Calculated properties

* bare (110)-oriented molybdenum surface, surface Mo atom (bonded to H and 10 Mo, and to Ga of the adsorbate; 0.1 Å above the adsorbate-free surface's top heavy atom) beside intact adsorbed GaEt3, coverage 0.89 per nm²: r2SCAN+rVV10 (remark: at best metastable, as a reacted form is lower) molybdenum–hydrogen bond length 2.14 Å, min. Mo-Mo bond distance 2.71 Å, largest bonded Mo–Mo distance 3.24 Å, distance from surface Mo to the bonded Ga atom of the adsorbate 2.74 Å